DFT results

| Compound | Space group | Functional | Remark | Energy of mixing from TaRh2 and TaNi2 in the Immm structure [meV/atom] |
|---|---|---|---|---|
| TaNiRh | C2, No. 5 | vdW-DF2 | doubtful: the cell and its end members may not have kept one structure | -34.61 |